{"formula": "Al₂GaIn₂Sb₅", "sg": "Imm2", "xc": "GGA-PBE", "unit-cell parameter a [Å]": 4.525, "cell length b [Å]": 22.61, "cell length c [Å]": 6.360, "density [g/cm³]": 4.911, "average nearest-neighbor distance ⟨dNN⟩ [Å]": 2.724, "distance from indium to the closest atom in its first coordination shell [Å]": 2.833}
{"formula": "Nb₂VCN₂", "sg": "P3̄m1", "xc": "GGA-PBE", "net spin moment [μB/atom]": 0.10}
{"formula": "GeTeO₄", "sg": "Cmmm", "xc": "GGA-PBEsol", "remark": "without LO-TO splitting", "top zone-centre optical mode [cm⁻¹]": 684}
{"formula": "NiCo₂Si₆", "sg": "I4/mmm", "case": "-0.8% (110) biaxial strain", "xc": "PET-OMAD-S (machine-learned potential)", "cell volume per atom [Å3/atom]": 12.5}